We ran r2SCAN on α-sodium disilicate and found that its hole mass (along c) is 5.5 m_e, its hole mass (along b) is 9.0 m_e and its hole mass (along a) is 9.8 m_e.
We ran r2SCAN on Y4TiSi2O9F6 (space group Cmcm, No. 63) and found that its hole mass (along c) is 6.3 m_e, its hole mass (along a) is 11 m_e and its hole mass (along b) is 20 m_e.
We ran r2SCAN on BaSrBiNbO6 (space group P222, No. 16) and found that its hole mass (along a) is 0.66 m_e, its hole mass (along b) is 0.67 m_e and its hole mass (along c) is 0.77 m_e.
We ran r2SCAN on sodium mercury palladium fluoride (Na2HgPdF8) (space group P2/m, No. 10) and found that its hole mass (along b) is 1.4 m_e, its hole mass (along [101]) is 2.5 m_e and its hole mass (along [10−1]) is 11 m_e.
We ran r2SCAN on ScAm(BO3)2 (space group R-3) and found that its hole mass (in the ab plane) is 6.3 m_e and its hole mass (along c) is 10 m_e.
When Sr(SCN)2 (space group C2/c) is calculated with r2SCAN, the hole mass (at 34° from a) is 1.2 m_e, the hole mass (along b) is 1.9 m_e and the hole mass (at 34° from the normal to the ab plane) is 19 m_e.
We ran r2SCAN+U on LaCuMgFeO6 (space group Pc, No. 7) and found that its hole mass (at 23° from [101]) is 1.4 m_e, its hole mass (along b) is 2.6 m_e and its hole mass (at 14° from [10−1]) is 12 m_e.
When potassium lithium mercury telluride (KLiHgTe2) (space group I-4m2, No. 119) is calculated with r2SCAN+rVV10, the hole mass (in the ab plane) is 1.2 m_e and the hole mass (along c) is 0.23 m_e.
We ran r2SCAN on RaHfTeO6 (space group P-31c, No. 163) and found that its hole mass (in the ab plane) is 2.4 m_e and its hole mass (along c) is 1.9 m_e.
When RbPbSbBr6 (space group P312, No. 149) is calculated with r2SCAN+rVV10, the hole mass (in the ab plane) is 9.7 m_e and the hole mass (along c) is 2.2 m_e.
When C5H5NS (space group P21/c, No. 14) is calculated with r2SCAN+rVV10, the hole mass (at 18° from [10−1]) is 2.2 m_e, the hole mass (along b) is 4.3 m_e and the hole mass (at 10° from [101]) is 12 m_e.
We ran r2SCAN on Sr2Sb2O2Se3 (space group C2/m, No. 12) and found that its hole mass (at 13° from the normal to the bc plane) is 0.18 m_e, its hole mass (along b) is 0.49 m_e and its hole mass (at 13° from c) is 1.6 m_e.
When thallium strontium bismuth oxide (Tl3Sr2BiO8) (space group R3m, No. 160) is calculated with r2SCAN, the hole mass (in the ab plane) is 2.9 m_e and the hole mass (along c) is 0.64 m_e.
We ran r2SCAN on K2MgPu3O12 (space group P-1) and found that its hole mass (at 2° from [10−1]) is 11 m_e.
When SrSbO2Br (space group Cmcm, No. 63) is calculated with r2SCAN, the hole mass (along a) is 1.0 m_e and the hole mass (along c) is 3.1 m_e.
We ran r2SCAN on sodium tetratungstate (space group C2/m, No. 12) and found that its hole mass (along b) is 1.2 m_e.
We ran r2SCAN+rVV10 on Rb5YO4 (space group Pmmn) and found that its hole mass (along a) is 2.7 m_e, its hole mass (along b) is 7.8 m_e and its hole mass (along c) is 9.1 m_e.
When LiAc3Cr2O9 (space group C2) is calculated with r2SCAN+U, the hole mass (along b) is 4.0 m_e, the hole mass (at 14° from [10−1]) is 9.0 m_e and the hole mass (at 5° from [101]) is 17 m_e.
We ran r2SCAN+rVV10 on Cs2Cd2Se2S (space group C2/m, No. 12) and found that its hole mass (along b) is 0.56 m_e, its hole mass (at 16° from the normal to the ab plane) is 2.5 m_e and its hole mass (at 16° from a) is 20 m_e.
We ran r2SCAN+rVV10 on C9H8AgN5O3S2 (space group P21, No. 4) and found that its hole mass (along b) is 4.5 m_e, its hole mass (at 4° from a) is 7.4 m_e and its hole mass (at 4° from the normal to the ab plane) is 43 m_e.
We ran r2SCAN+U+rVV10 on KMn2VCl8 (space group C2/m) and found that its hole mass (along [101]) is 3.1 m_e, its hole mass (at 5° from [10−1]) is 12 m_e and its hole mass (along b) is 16 m_e.
We ran r2SCAN on calcium metavanadate (space group C2/m, No. 12) and found that its hole mass (at 14° from the normal to the ab plane) is 4.1 m_e, its hole mass (along b) is 5.0 m_e and its hole mass (at 14° from a) is 9.7 m_e.
When Mg(CH2N5)2·4H2O (space group P-1) is calculated with r2SCAN+rVV10, the hole mass (at 6° from c) is 2.4 m_e and the hole mass (at 28° from a) is 16 m_e.
When rubidium lithium uranium selenide (Rb2LiUSe4) (space group P2/m, No. 10) is calculated with r2SCAN+rVV10, the hole mass (along [10−1]) is 1.6 m_e, the hole mass (at 8° from [101]) is 2.2 m_e and the hole mass (along b) is 3.3 m_e.
We ran r2SCAN on rubidium copper plutonium oxide (Rb2CuPu3O12) (space group P-1, No. 2) and found that its hole mass (at 11° from the normal to the bc plane) is 2.4 m_e, its hole mass (at 18° from the normal to the ab plane) is 12 m_e and its hole mass (at 12° from b) is 14 m_e.
When C10H10CdCl4N2 (space group C2/c, No. 15) is calculated with r2SCAN+rVV10, the hole mass (along b) is 10 m_e and the hole mass (at 9° from c) is 17 m_e.
When K2CeI2Cl4 (space group C2/m, No. 12) is calculated with r2SCAN+rVV10, the hole mass (along b) is 5.4 m_e, the hole mass (at 12° from the normal to the ab plane) is 6.5 m_e and the hole mass (at 12° from a) is 20 m_e.
When lithium cobalt protactinium oxide (LiCoPaO4) (space group Imma, No. 74) is calculated with r2SCAN+U, the hole mass (along a) is 2.0 m_e, the hole mass (along b) is 3.5 m_e and the hole mass (along c) is 6.2 m_e.
We ran r2SCAN+rVV10 on Tl3PrDy2Te6 (space group C2/m) and found that its hole mass (normal to the ab plane) is 0.17 m_e, its hole mass (along b) is 0.26 m_e and its hole mass (along a) is 0.26 m_e.
We ran r2SCAN on Cu2Ga2SeS3 (space group C2) and found that its hole mass (at 28° from the normal to the ab plane) is 0.43 m_e, its hole mass (along b) is 0.95 m_e and its hole mass (at 28° from a) is 1.7 m_e.
We ran r2SCAN+rVV10 on C11H16O3 (space group C2221, No. 20) and found that its hole mass (along b) is 5.4 m_e, its hole mass (along a) is 8.8 m_e and its hole mass (along c) is 13 m_e.
We ran r2SCAN on NaAgZr2F11 (space group P-1) and found that its hole mass (along [110]) is 5.8 m_e.